Simulation summary

According to transition-state theory on RPBE//r2SCAN+rVV10, the reaction O-InMe2* + H2O → O-InMe(OH)* + CH4 (co-reactant's ligand exchange; following O-H* + InMe3 → O-InMe2* + CH4; the grafted In is bonded to one O and one OH of the surface) on hydroxylated rutile SnO2 (110) surface with terminal and bridging OH densities of 4.7 and 4.7 nm⁻² respectively (1.29 nm² supercell) (remark: r2SCAN+rVV10 missed its lab check on barriers; a lower path may exist; sensitive to the slab's thickness) has a common logarithm of the rate constant in s⁻¹ for the adsorbed reactant to cross the barrier at 300 °C of 3.6 and a common logarithm of the rate constant in s⁻¹ for the adsorbed reactant to cross the barrier at 400 °C of 5.1.
According to transition-state theory on rev-vdW-DF2//r2SCAN+rVV10, MoCl5 adsorbed on a full inhibitor layer of octylphosphonic acid (bound by OctPO3H2 + NH2* → PC8H18O3* + NH3; 4.3 per nm²) on amorphous Si3N4 with 4.3 NH2 and 4.3 NH per nm² (1.16 nm² cell, gas at 10 Pa) (remark: not checked against measurements; one patch of a glass that a learned potential made; the slab has a lower form; with estimated vibrations) has a log10 of the equilibrium fractional coverage by the intact molecule at 400 °C, ignoring reactions of -10.2.
At the r2SCAN + spin-orbit coupling + Boltzmann transport with a constant relaxation time level, Lu3Ru (Pnma, No. 62) (at the r2SCAN equilibrium geometry, lattice constants ordered c < a < b) (remark: the same calculation in r2SCAN missed its lab check on Hall coefficients for a constant mean free path) shows an ordinary Hall coefficient R0 at 295 K in a weak field parallel to a (negative for electron-like carriers) of -10.9 ×10⁻¹⁰ m³/C, an ordinary RH at 295 K (H ∥ b, low-field limit, negative if electron-like) of -16.7 ×10⁻¹⁰ m³/C, an ordinary Hall coefficient R0 in the low-field limit (T = 295 K, H ∥ c, negative for electrons) of -2.44 ×10⁻¹⁰ m³/C and a direction-averaged ordinary low-field Hall coefficient RH at 295 K (negative for electrons) of -10.0 ×10⁻¹⁰ m³/C.
At the HISS level, the complex formed by H at an interstitial site and an Al-for-Hf substitution in m-HfO2 (total magnetic moment 1 μB for q = -1 and 0 μB for q = -2, metastable configuration at q = -1) (remark: one charge is never the lowest (negative U); it has rearranged away from the named sites) shows a mass-weighted atomic displacement between the relaxed -1 and -2 charge states of 3.75 amu^½ Å and a largest atom displacement on changing charge state, -1/-2 of 0.75 Å.
According to DD-PBE0, a single N-for-O substitution in a low-density model of amorphous InGaZnO4 at 4.75 g/cm³ (O site with Ga–O = 1.82 Å and In–O = 2.15, 2.16 Å before defect formation, EF = E_CBM, chemical potentials from ½N2 and ½O2) (remark: a learned potential made the glass; not checked against measurements, and a related check on crystals missed; a single hole may be bound too weakly; one site in one model) has a ΔEf (charge 0) of 4.56 eV.
According to rev-vdW-DF2//r2SCAN+rVV10, the etch step *AsH + HF(g) → F (on 2 Ga) + *AsH-H (HF splitting its H-F bond) on GaAs(100)-(2×2), ending in As dimers with one H each (1.28 nm² supercell) (remark: not checked against measurements) has an adsorption energy of the reactant in the initial state, negative when bound of -0.26 eV and an energy of the product relative to the separated reactants of -0.27 eV.
According to r2SCAN+rVV10, polar Pca2₁ ZrO2 with cation-site fractions of 6.25% Sr and 6.25% Mo (mechanically free, single Zr28Sr2Mo2O64 SQS, monodomain, long axis as 1, polarization as 3, sign of P taken from the fluorite reference) (remark: not checked against measurements; functionals disagree widely) has a piezoelectric strain coefficient d33,f of a laterally clamped film, along c of -8.73 pm/V.
At the r2SCAN-D4/SMD//B3LYP-D4 level, the Si(NH2)3-NH2 + H3PO4 reaction in water (Si–N bond breaking, silicon nitride cluster model) (3 added explicit waters, c(etchant) = 1 mol/L, along the associative path) (remark: this method missed its lab check) shows a ΔG(TS3, Si–O formation) vs. separated reactants at 25 °C of -51.5 kJ mol⁻¹, a ΔG of adduct intermediate IM4 with respect to the separate reactants at 25 °C of -85.2 kJ mol⁻¹, a ΔG(TS4) vs. separated reactants (Si–N cleavage, 25 °C) of -51.4 kJ mol⁻¹ and a relative Gibbs energy of the post-reaction complex (25 °C, separated reactants as zero) of -95.7 kJ mol⁻¹.